Simulation summary

We ran TM on a Si substitutional on C in hexagonal PtTi3C2 in #194 (1 out of 16) and found that its electronic DOS in a window of about ±0.4 eV centered on the Fermi energy is 0.552 states/eV per atom.
We ran HSE06 hybrid DFT on Cd substituting for Ag in ScPd2Ag in P4/mmm (1 in 8) and found that its electronic DOS in a window of about ±0.4 eV centered on the Fermi energy is 0.433 states/eV per atom.
When GdRu3B2 in P6/mmm is calculated with PBEsol+U, the electronic DOS in a window of about ±0.4 eV centered on the Fermi energy is 0.693 states/eV per atom, the spin polarization near EF is 5.80 % and the largest single-site spin moment (m_max) is 6.928 μ_B.
We ran HISS on a neutral Ge-on-N antisite in orthorhombic Ta3GeN in #63 (30 atoms per supercell) and found that its electronic DOS in a window of about ±0.4 eV centered on the Fermi energy is 0.318 states/eV per atom.
We ran GGA-PBEsol on a neutral Au vacancy defect (site 2 of 4) in triclinic Ag4Au7Pd in #2 (24 atoms per supercell) and found that its electronic DOS in a window of about ±0.4 eV centered on the Fermi energy is 0.295 states/eV per atom.
When a Sn substitutional on Al in full-Heusler AlFeCo2 (1 out of 8) is calculated with r²SCAN+rVV10 (remark: doubtful), the electronic DOS in a window of about ±0.4 eV centered on the Fermi energy is 0.307 states/eV per atom and the spin polarization near EF is 16.30 %.
We ran r²SCAN+SOC on trigonal Mg6Ba2Ge3 in #157 and found that its electronic DOS in a window of about ±0.4 eV centered on the Fermi energy is 0.357 states/eV per atom.
We ran r2SCAN meta-GGA on a neutral Ni vacancy defect in tetragonal NiScMg in #123 (24 atoms per supercell) and found that its electronic DOS in a window of about ±0.4 eV centered on the Fermi energy is 0.638 states/eV per atom.
When a neutral Sr-on-Ba antisite (next to 3 Ba, 12 Mg and 1 Sr) in trigonal Mg8SrBa3 in #156 (36 atoms per supercell) is calculated with GGA-PBEsol, the electronic DOS in a window of about ±0.4 eV centered on the Fermi energy is 0.811 states/eV per atom.
When Ti2Si3 in Fmmm is calculated with optB88-vdW, the electronic DOS in a window of about ±0.4 eV centered on the Fermi energy is 0.376 states/eV per atom.
We ran HSE06 hybrid DFT on a Ni substitutional on Zn (site 3 of 3) in tetragonal Zn4PdCa2Si3 in #115 (1 out of 12) and found that its electronic DOS in a window of about ±0.4 eV centered on the Fermi energy is 0.284 states/eV per atom.
We ran r²SCAN+SOC on a Ca substitutional on Ba (next to 12 Ag and 6 Au) in orthorhombic Ag5Au5Ba2 in #47 (1 out of 4) and found that its electronic DOS in a window of about ±0.4 eV centered on the Fermi energy is 0.357 states/eV per atom.
When tetragonal SnNb2Ti in #131 is calculated with r²SCAN+SOC, the electronic DOS in a window of about ±0.4 eV centered on the Fermi energy is 1.164 states/eV per atom.
We ran r2SCAN meta-GGA on a neutral Al interstitial in tetragonal Al5Rh2Hf in #139 (40 atoms per supercell) and found that its electronic DOS in a window of about ±0.4 eV centered on the Fermi energy is 0.312 states/eV per atom.
When a neutral Sr vacancy in Sr2Rh4BiSb3 in C222 (30-atom cell) is calculated with GGA-PBEsol, the electronic DOS in a window of about ±0.4 eV centered on the Fermi energy is 0.689 states/eV per atom.
We ran r2SCAN meta-GGA on rhombohedral Al4Co2Mn in #166 and found that its electronic DOS in a window of about ±0.4 eV centered on the Fermi energy is 0.405 states/eV per atom and its largest single-site spin moment (m_max) is 3.260 μ_B.